Task: estimate the HSE06 on r2SCAN geometries result for an O atom (bonded to 4 In; 3.05 Å from the defect) at an O vacancy holding one H (charge +1; as H on metal; the missing O was bonded to 2 In and 1 Ga; nearest metals Ga at 1.6 Å, In at 2.2 Å, In at 2.6 Å, In at 3.2 Å and In at 3.6 Å) in amorphous indium gallium zinc oxide with an atomic ratio of In:Ga:Zn = 3:1:1 (remark: such values missed their lab check; a learned potential made the glass).
Answer: ¹⁷O quadrupolar coupling constant C_Q 2.50 MHz

Task: estimate the r2SCAN meta-GGA result for an O atom (bonded to 1 In and 3 Zn; 3.59 Å from the defect) at interstitial H (charge -1; as H on metal; nearest metals Zn at 1.5 Å, In at 2.2 Å, Zn at 2.5 Å, In at 2.6 Å and Zn at 2.8 Å) in amorphous In-Zn oxide (In:Zn = 1:2) (remark: such values missed their lab check; a learned potential made the glass; usually not the lowest form at this charge; includes a lasting rearrangement of the glass).
Answer: ¹⁷O quadrupolar coupling constant C_Q -2.89 MHz and electric-field-gradient (EFG) asymmetry η 0.70

Task: estimate the HSE06 on r2SCAN geometries result for an O atom (bonded to 2 In and 2 Ga at 1.99 to 2.17 Å) in amorphous In-Ga-Zn oxide (In:Ga:Zn = 2:1:1) (defect-free, quenched sample 2) (remark: such values missed their lab check; a learned potential made the glass).
Answer: ¹⁷O quadrupolar coupling constant C_Q 2.03 MHz

Q: What does LAK on r2SCAN geometries give for an O atom (bonded to 1 In, 1 Ga and 2 Zn; to 1 In and 3 Zn without the defect; 3.68 Å from the defect) at an O vacancy holding one H (charge -1; as H on metal; the missing O was bonded to 1 Ga and 2 Zn; nearest metals Ga at 1.6 Å, Zn at 2.4 Å, Zn at 2.8 Å, Zn at 3.3 Å and Ga at 3.3 Å) in InGaZnO4 (amorphous, low density, 5.53 g/cm³) (remark: such values missed their lab check; a learned potential made the glass; metals trap two of the electrons, and in HSE06 such forms are almost never as stable as charge +1)?
A: The ¹⁷O quadrupolar coupling constant C_Q is -1.66 MHz.

Q: What does HSE06 on r2SCAN geometries give for an O atom (bonded to 1 Ga and 3 Zn; 3.59 Å from the defect) at an O vacancy holding two H (charge +2; as one H on metal and a hydroxyl; the missing O was bonded to 1 Ga and 3 Zn; nearest metals Ga at 1.9 Å, Zn at 1.9 Å, Zn at 2.1 Å, Zn at 2.8 Å and Zn at 3.3 Å) in non-crystalline Ga-Zn oxide of metal composition Ga:Zn = 1:2 (remark: such values missed their lab check; a learned potential made the glass)?
A: The ¹⁷O quadrupolar coupling constant C_Q is -2.33 MHz.

Task: estimate the r2SCAN with semicore states result for an O atom (bonded to 3 In and 1 Ga at 2.05 to 2.30 Å) in amorphous indium gallium zinc oxide with an atomic ratio of In:Ga:Zn = 4:1:1 (quenched sample no. 4, free of defects) (remark: such values missed their lab check; a learned potential made the glass).
Answer: ¹⁷O quadrupolar coupling constant C_Q 2.33 MHz

Task: estimate the r2SCAN meta-GGA result for an O atom (bonded to 3 In and 1 Zn at 2.00 to 2.28 Å) in non-crystalline In-Zn oxide of metal composition In:Zn = 2:1 (quenched sample no. 1, free of defects) (remark: such values missed their lab check; a learned potential made the glass).
Answer: ¹⁷O quadrupolar coupling constant C_Q 1.53 MHz and electric-field-gradient (EFG) asymmetry η 0.82

Task: estimate the r2SCAN with semicore states result for an O atom (bonded to 1 In and 2 Ga at 1.82 to 2.12 Å) in amorphous In-Ga oxide (In:Ga = 1:2) (defect-free, quenched sample 2) (remark: such values missed their lab check; a learned potential made the glass).
Answer: ¹⁷O quadrupolar coupling constant C_Q 5.10 MHz

Task: estimate the LAK on r2SCAN geometries result for an O atom (bonded to 3 Ga; 3.18 Å from the defect) at an O vacancy (charge 0; the missing O was bonded to 3 Ga; nearest metals Ga at 1.5 Å, Ga at 1.6 Å, Ga at 2.2 Å, Ga at 3.5 Å and Ga at 3.9 Å) in amorphous In-Ga oxide (In:Ga = 1:5) (remark: such values missed their lab check; a learned potential made the glass).
Answer: ¹⁷O quadrupolar coupling constant C_Q -4.20 MHz

Q: What does LAK on r2SCAN geometries give for an O atom (bonded to 3 In and 1 Ga; 3.55 Å from the defect) at an O vacancy (charge +2; the missing O was bonded to 2 In and 1 Zn; nearest metals Zn at 2.0 Å, In at 2.4 Å, In at 2.6 Å, In at 3.1 Å and Zn at 3.1 Å) in amorphous In-Ga-Zn oxide (In:Ga:Zn = 4:2:3) (remark: such values missed their lab check; a learned potential made the glass; the sign means little, as η is near 1)?
A: The ¹⁷O quadrupolar coupling constant C_Q is -1.54 MHz.

Task: estimate the r2SCAN meta-GGA result for an O atom (bonded to 1 In and 2 Ga at 1.84 to 2.22 Å) in amorphous In-Ga-Zn oxide (In:Ga:Zn = 2:2:1) (defect-free, quenched sample 8) (remark: such values missed their lab check; a learned potential made the glass).
Answer: ¹⁷O quadrupolar coupling constant C_Q 5.48 MHz and electric-field-gradient (EFG) asymmetry η 0.17

Q: What does HSE06 on r2SCAN geometries give for an O atom (bonded to 1 In and 3 Zn; 3.04 Å from the defect) at an O vacancy holding one H (charge -1; as H on metal; the missing O was bonded to 1 In and 3 Zn; nearest metals Zn at 1.8 Å, Zn at 2.2 Å, In at 2.3 Å, Zn at 2.5 Å and Zn at 3.1 Å) in amorphous In-Zn oxide (In:Zn = 1:5) (remark: such values missed their lab check; a learned potential made the glass; it may ionize in a larger cell; metals trap two of the electrons, and in HSE06 such forms are almost never as stable as charge +1)?
A: The ¹⁷O quadrupolar coupling constant C_Q is -2.75 MHz.